Computed values

Task: estimate the r2SCAN result for ordered Sc0.6In0.4N (space group I4/mmm).
Answer: magnetic moment 0.00 μB/atom

Q: What does HSE06+D3 give for Bi2SiS5 (space group P-1)?
A: The volume is 23.9 Å^3/atom.

Q: What does r2SCAN+U give for Fe2O(AsO4) (space group C2/c)?
A: The volume is 12.1 Å^3/atom.

Task: estimate the r2SCAN result for Sr3Au2O4 (space group P-3m1).
Answer: volume 20.9 Å^3/atom

Task: estimate the HSE06 result for TiTcO4 (space group P21/c).
Answer: theoretical E_g 1.75 eV

Task: estimate the r2SCAN result for ordered Sr0.6Ca0.4O (space group P63/mmc).
Answer: magnetic moment 0.00 μB/atom

Q: What does r2SCAN give for SrNi4Si (space group Cmmm)?
A: The magnetic moment is 0.00 μB/atom.

Task: estimate the r2SCAN+rVV10 result for Ag2Nb2S5 (space group Cmcm).
Answer: magnetic moment 0.00 μB/atom

Q: What does r2SCAN+rVV10 give for GeB2Se5 (space group C2/c)?
A: The magnetic moment is 0.00 μB/atom.

Task: estimate the r2SCAN result for BaSrAlRuO6 (311) (space group F-43m) (remark: may be polar).
Answer: specific surface energy 1.44 J/m2

Q: What does r2SCAN+rVV10 give for the (11-23) surface of Pb2PoS (space group R-3m)?
A: The specific surface energy is 0.43 J/m2.

Q: What does r2SCAN give for Y7NiB13 (space group P-6)?
A: The E_f is -0.55 eV/atom.